Mg3Ni3MnO8 (No. 166) by r2SCAN+U -> effective hole mass parallel to the ab plane 2.0 m₀
ordered MnCo2Ga0.5Al0.5 (No. 123) by r2SCAN -> abs. cross section per particle volume (small sphere in water, 400–700 nm) 7.8 μm²/μm³, abs. cross section per particle volume (small sphere in water, 700–1350 nm) 5.7 μm²/μm³
Sr4SbAsI2 (No. 10) by r2SCAN+rVV10 -> hole effective mass along b 0.41 m₀, hole effective mass at 10° from [101] 3.8 m₀, hole effective mass at 11° from [10−1] 14 m₀
C12H14O7 (No. 4) by r2SCAN+rVV10 -> occupation n_2p per C atom 2.5, DOS-weighted average of E − E_VBM over occupied C 2p states -5.43 eV, occupation n_1s per H atom 0.7, DOS-weighted average of E − E_VBM over occupied H 1s states -5.19 eV, occupation n_2p per O atom 4.3, DOS-weighted average of E − E_VBM over occupied O 2p states -4.21 eV